DFT results

a search for hops corrected in HSE06 (with a learned potential, which alone relaxed some or all structures) run on HfO2 (Pca21, no. 29) finished: lowest barrier to long-range interstitial Cu migration with the HSE06 hybrid functional = 1.19 eV
HSE06 (on a learned potential's structures, which DFT didn't relax again where its forces were small, with any size correction from that potential's own relaxations, and in HSE06's lattice) run on CaFe2O4-type CaGa2O4, ion: Cu, by: interstitial, directions: 1 finished: lowest barrier to long-range interstitial Cu migration with the HSE06 hybrid functional = 0.42 eV
HSE06 (on a learned potential's structures, which DFT didn't relax again where its forces were small, with any size correction from that potential's own relaxations, and in HSE06's lattice) run on La5Al3Ti3O18 (C2/m), ion: Cu, by: interstitial, directions: 1 (remark: here with no correction for the supercell's size) finished: lowest barrier to long-range interstitial Cu migration with the HSE06 hybrid functional = 5.45 eV
HSE06 (on a learned potential's structures, which DFT didn't relax again where its forces were small, with any size correction from that potential's own relaxations, and in HSE06's lattice) run on Hf2TaO5N (P21/c, no. 14), ion: Cu, by: interstitial, directions: 1 finished: lowest barrier to long-range interstitial Cu migration with the HSE06 hybrid functional = 2.46 eV
a search for hops corrected in HSE06 (with a learned potential, which alone relaxed some or all structures) run on Sr2Si5N8 (Pmn21), ion: Cu, by: interstitial, directions: 1 (remark: here with no correction for the supercell's size) finished: lowest barrier to long-range interstitial Cu migration with the HSE06 hybrid functional = 0.98 eV
HSE06 (on a learned potential's structures, which DFT didn't relax again where its forces were small, with any size correction from that potential's own relaxations, and in HSE06's lattice) run on Zn5Al18O32 (P-42m, no. 111), ion: Cu, by: interstitial, directions: 1 finished: lowest barrier to long-range interstitial Cu migration with the HSE06 hybrid functional = 5.75 eV
a search for hops corrected in HSE06 (with a learned potential, which alone relaxed some or all structures) run on CoAlO3 (R3c, no. 161), ion: Cu, by: interstitial, directions: 1 finished: lowest barrier to long-range interstitial Cu migration with the HSE06 hybrid functional = 3.05 eV
a search for hops corrected in HSE06 (with a learned potential, which alone relaxed some or all structures) run on LaBO3 (Pnma, no. 62), ion: Cu, by: interstitial, directions: 1 finished: lowest barrier to long-range interstitial Cu migration with the HSE06 hybrid functional = 1.35 eV
a search for hops corrected in HSE06 (with a learned potential, which alone relaxed some or all structures) run on α-Al2O3 finished: lowest barrier to long-range interstitial Cu migration with the HSE06 hybrid functional = 1.85 eV
a search for hops corrected in HSE06 (with a learned potential, which alone relaxed some or all structures) run on ScBO3 (C2/c, no. 15), ion: Cu, by: interstitial, directions: 1 finished: lowest barrier to long-range interstitial Cu migration with the HSE06 hybrid functional = 1.61 eV
HSE06 (on a learned potential's structures, which DFT didn't relax again where its forces were small, with any size correction from that potential's own relaxations, and in HSE06's lattice) run on Ca6SnO8 (P63/mmc, no. 194) finished: lowest barrier to long-range interstitial Cu migration with the HSE06 hybrid functional = 3.25 eV